Calculated properties

## amorphous HfO2 with 6.7 OH per nm², reaction O-[C6H11]* + MoO2Cl2 → O-MoOCl2(O[C6H11])* at a full inhibitor layer of 3-hexyne (bound by hexyne + H* → C6H11*; 2.5 per nm²), less one molecule per cell,, 1.19 nm² cell, gas at 10 Pa
transition-state theory on r²SCAN+rVV10 results
remark: not checked against measurements; from a constrained structure, not a true saddle; one patch of a glass that a learned potential made; with estimated vibrations
log10(A / s⁻¹) for the reaction from the adsorbed state at 400 °C: 13.2
log10 of the first-order rate constant for reaction of the adsorbed species, in s⁻¹, at 400 °C: 0.8

## Si(110):H with one Si–H bond per top-layer atom, reaction MoCl5 → MoCl4* + Cl* (opening one of the surface's Si-Si bonds), 1.25 nm² cell, gas at 10 Pa
transition-state theory on r²SCAN+rVV10 results
remark: this method missed its lab check on sticking probabilities; a higher saddle may lie on the way; a spin crossing wasn't calculated; other bonds change too; with estimated vibrations
log10(A / s⁻¹) for the reaction from the adsorbed state at 250 °C: 12.2
log10 of the first-order rate constant for reaction of the adsorbed species, in s⁻¹, at 250 °C: -0.5

## bare cubic-phase TaN(100) with a distortion, reaction Hf(NMe2)4 → C8H23HfN4* + H* (by C-H scission, with the H going to the surface's N; Hf(NMe2)4 = tetrakis(dimethylamido)hafnium), 1.54 nm² cell, gas at 10 Pa
transition-state theory on r²SCAN+rVV10 results
remark: this method missed its lab check on sticking probabilities; a structure isn't fully relaxed; includes a rearrangement of the surface; the ideal slab's distortion is peculiar to this cell; with estimated vibrations
log10(A / s⁻¹) for the reaction from the adsorbed state at 250 °C: 11.3
log10 of the first-order rate constant for reaction of the adsorbed species, in s⁻¹, at 250 °C: -1.5

## amorphous SiO2 film surface with an areal OH density of 4.1/nm², reaction Ru(tmm)(CO)3 → Ru(tmm)(CO)2* + CO (Ru(tmm)(CO)3 = tricarbonyl(trimethylenemethane)ruthenium) at a full inhibitor layer of (dimethylamino)dimethyl(3,3,3-trifluoropropyl)silane (bound by SiMe2(C2H4CF3)(NMe2) + H* → SiC5H10F3* + C2H7N; 2.1 per nm²), less one molecule per cell,, 1.45 nm² cell, gas at 10 Pa
transition-state theory on r²SCAN+rVV10 results
remark: not checked against measurements; one patch of a glass that a learned potential made; the slab has a lower form; with estimated vibrations
log10(A / s⁻¹) for the reaction from the adsorbed state at 250 °C: 11.9
log10 of the first-order rate constant for reaction of the adsorbed species, in s⁻¹, at 250 °C: -5.1

## clean TiN(100), reaction [C2H5O]* + Ru(chd)(CO)3 → [C2H5O]Ru(chd)(CO)2* + CO (Ru(chd)(CO)3 = tricarbonyl(1,3-cyclohexadiene)ruthenium) at a full inhibitor layer of ethanol (bound by EtOH → C2H5O* + ½ H2; 6.7 per nm²), 1.78 nm² cell, gas at 10 Pa
transition-state theory on r²SCAN+rVV10 results
remark: not checked against measurements; from a constrained structure, not a true saddle; its electronic state is in doubt; with estimated vibrations
log10(A / s⁻¹) for the reaction from the adsorbed state at 250 °C: 12.3
log10 of the first-order rate constant for reaction of the adsorbed species, in s⁻¹, at 250 °C: -40.6

## clean Ru(0001), reaction HfCp(NMe2)3 → Hf(C5H5)(NMe2)2* + NMe2* (HfCp(NMe2)3 = (cyclopentadienyl)tris(dimethylamido)hafnium) at a full inhibitor layer of (dimethylamino)dimethyl(octyl)silane (bound by SiMe2(nOct)(NMe2) → SiC12H28N* + ½ H2; 1.9 per nm²), 1.57 nm² cell, gas at 10 Pa
transition-state theory on r²SCAN+rVV10 results
remark: not checked against measurements; may include the layer's own decomposition; other bonds change too; the inhibitors move aside, over an unknown barrier; with estimated vibrations
log10(A / s⁻¹) for the reaction from the adsorbed state at 250 °C: 8.4

## clean Cu(111), reaction TiI4 → TiI3* + I* at a full inhibitor layer of butanethiol (bound by BuSH → C4H9S* + ½ H2; 6.1 per nm²), less one molecule per cell,, 1.48 nm² cell, gas at 10 Pa
transition-state theory on r²SCAN+rVV10 results
remark: not checked against measurements; an inhibitor lifts off the surface, over an unknown barrier; from a constrained structure, not a true saddle; includes a rearrangement of the surface; other bonds change too; the inhibitors move aside, over an unknown barrier; the top may be a constrained point on the way into the layer; with estimated vibrations
log10(A / s⁻¹) for the reaction from the adsorbed state at 400 °C: 13.5
log10 of the first-order rate constant for reaction of the adsorbed species, in s⁻¹, at 400 °C: 1.5

## a-Al2O3 surface covered with fluorine at 7.2 atoms/nm², reaction F* + Hf(NEtMe)4 → NEtMe* + HfF(NEtMe)3 (Hf(NEtMe)4 = tetrakis(ethylmethylamido)hafnium), 2.22 nm² cell, gas at 10 Pa
transition-state theory on r²SCAN+rVV10 results
remark: this method missed its lab check on sticking probabilities; a lower path may exist; includes a rearrangement of the surface; one patch of a glass that a learned potential made; the saddle may be that of another motion; the slab has a lower form; with estimated vibrations
log10(A / s⁻¹) for the reaction from the adsorbed state at 250 °C: 12.7
log10 of the first-order rate constant for reaction of the adsorbed species, in s⁻¹, at 250 °C: -13.5

## Mo(110), with half a layer of O in threefold hollows (2×1), reaction Ru(tmm)(CO)3 → RuC6H6O2* + CO* (Ru(tmm)(CO)3 = tricarbonyl(trimethylenemethane)ruthenium) at a full inhibitor layer of butanethiol (bound by BuSH → C4H9S* + ½ H2; 5.0 per nm²), 1.82 nm² cell, gas at 10 Pa
transition-state theory on r²SCAN+rVV10 results
remark: not checked against measurements; a structure isn't fully relaxed; from a constrained structure, not a true saddle; with estimated vibrations
log10(A / s⁻¹) for the reaction from the adsorbed state at 250 °C: 12.5
log10 of the first-order rate constant for reaction of the adsorbed species, in s⁻¹, at 250 °C: -23.4

## a-MoO3 with 4.1 OH/nm² (Mo native oxide model), reaction [C5H4N]H* + Ru(EtCp)2 → [C5H4N]Ru(EtCp)* + EtCpH (Ru(EtCp)2 = bis(ethylcyclopentadienyl)ruthenium) at a full inhibitor layer of pyridine (bound by pyridine → C5H4N* + H*; 2.0 per nm²), 1.46 nm² cell, gas at 10 Pa
transition-state theory on r²SCAN+rVV10 results
remark: not checked against measurements; a structure isn't fully relaxed; from a constrained structure, not a true saddle; its electronic state is in doubt; one patch of a glass that a learned potential made; with estimated vibrations
log10(A / s⁻¹) for the reaction from the adsorbed state at 250 °C: 14.1
log10 of the first-order rate constant for reaction of the adsorbed species, in s⁻¹, at 250 °C: -15.2

## bare W(110), reaction [C5H14NSi]* + Al(iBu)3 → iBu* + [C5H14NSi]Al(iBu)2* (Al(iBu)3 = triisobutylaluminium) at a full inhibitor layer of (dimethylamino)trimethylsilane (bound by SiMe3(NMe2) → SiC5H14N* + ½ H2; 2.0 per nm²), 1.48 nm² cell, gas at 10 Pa
transition-state theory on r²SCAN+rVV10 results
remark: not checked against measurements; with estimated vibrations
log10(A / s⁻¹) for the reaction from the adsorbed state at 250 °C: 11.8
log10 of the first-order rate constant for reaction of the adsorbed species, in s⁻¹, at 250 °C: -13.2